DFT results

r²SCAN gives KVO2F2 (P21/m) an avg. Bader vol. (K) of 18.8 Å^3, an avg. Bader vol. (V) of 6.4 Å^3, an avg. Bader vol. (O) of 15.6 Å^3 and an avg. Bader vol. (F) of 14.7 Å^3.
r2SCAN+rVV10 gives In₂Hg₃Se₅S (R3) an avg. Bader vol. (Hg) of 25.8 Å^3, an avg. Bader vol. (In) of 21.1 Å^3, an avg. Bader vol. (Se) of 32.2 Å^3 and an avg. Bader vol. (S) of 27.9 Å^3.